Computed values

We ran r2SCAN + SOC on rhombohedral Co3Ge2Ti2 [R3m] and found that its magnetocrystalline anisotropy constant is 0.17 MJ/m³ and its magnetic anisotropy energy (MAE) is 0.098 meV per magnetic atom.
When Nb 3d core electrons in tetragonal NbO4V [I4_1md] (reference: niobium, in space group 229) is calculated with r²SCAN, the core-level binding energy referenced to the VBM is 205.75 eV, the core-level shift (CLS) is 3.45 eV and the relaxation contribution to the binding energy shift is 0.46 eV.
When a disordered solid solution of Zn0.75Mn0.25Se [F-43m] is calculated with HSE, the computed band gap is 2.51 eV.
When the 193Ir Mössbauer spectrum of Ti2Mn2RhIrAl2 [P-4m2] is calculated with r²SCAN, the Mössbauer quadrupole splitting of iridium is 0.85 mm/s, the electric field gradient (EFG) Vzz at iridium nuclei is 5.45 ×10²¹ V/m² and the EFG asymmetry parameter η at the Ir site is 0.30.
We ran PBE0 on the vacancy-Mg pair (V_Al–Mg_Al) in rhombohedral lanthanum aluminium oxide (remark: a level of Mg_Al–v_Al may be missing) and found that its (2-/4-) charge transition level above the VBM is 1.90 eV.
We ran r2SCAN + SOC on tetragonal CrRh6Ta [P4/mmm] and found that its magnetocrystalline anisotropy constant is -0.50 MJ/m³ and its magnetic anisotropy energy (MAE) is -0.35 meV per magnetic atom.
When AgAu2 [Immm] is calculated with r²SCAN, the CIELAB red-green coordinate a* is 3.
We ran r2SCAN + SOC on monoclinic Cu2NiPt [C2/m] and found that its orbital magnetic moment of nickel with spins along [0.01 −0.46 1] is 0.020 μB and its orbital magnetic moment of nickel with spins along [−0.01 1 0.16] is 0.012 μB.